Calculated properties

Within DFT (LDA), Ca<sub>2</sub>CdZnSe<sub>4</sub> (#38) (remark: doubtful: it includes the strain energy of another functional's geometry) is found to have a configurational energy (I-42m ordering taken as zero) of 9.174 meV per atom.
Within DFT-PBEsol, Li<sub>2</sub>HgBr<sub>4</sub> (#39) is found to have a configurational energy (I-42m ordering taken as zero) of 16.56 meV per atom.
AgCuAl<sub>2</sub>Se<sub>4</sub> (#38) was studied in r2SCAN+D4, where its configurational energy (I-42m ordering taken as zero) equals 10.62 meV per atom.
Within PBE0, MgBeZn<sub>2</sub>Se<sub>4</sub> (#39) (remark: doubtful: it includes the strain energy of another functional's geometry) is found to have a configurational energy (I-42m ordering taken as zero) of 8.011 meV per atom.
Within DFT-PBEsol, Cu<sub>2</sub>GaAlSe<sub>4</sub> (#39) is found to have a configurational energy (I-42m ordering taken as zero) of 24.00 meV per atom.
Within DFT-HSE06, MgIn<sub>2</sub>SnAs<sub>4</sub> (#39) is found to have a configurational energy (I-42m ordering taken as zero) of 10.07 meV per atom.
MgLi2SiS4 (Ama2) was studied in DFT-PBEsol, where its configurational energy (I-42m ordering taken as zero) equals 186.5 meV per atom.
Within PET-MAD-S 1.6 (machine-learned potential), AgHg<sub>2</sub>InSe<sub>4</sub> (#5) is found to have a configurational energy (I-42m ordering taken as zero) of 2.512 meV per atom.